{"formula": "Ca2MgPd2", "sg": "Immm", "case": "+2.4% biaxial strain in the (001) plane", "xc": "HSE06", "remark": "without LO-TO splitting", "ω_max(Γ) [cm⁻¹]": 244}
{"formula": "In2TiH6", "sg": "C2/m", "xc": "rVV10", "remark": "without LO-TO splitting", "ω_max(Γ) [cm⁻¹]": 1435}
{"formula": "In2GeCl2Br2", "sg": "Immm", "xc": "r2SCAN+rVV10", "remark": "without LO-TO splitting", "ω_max(Γ) [cm⁻¹]": 213}
{"formula": "LaYSn2", "sg": "P4/mmm", "xc": "HSE06", "remark": "without LO-TO splitting", "ω_max(Γ) [cm⁻¹]": 144}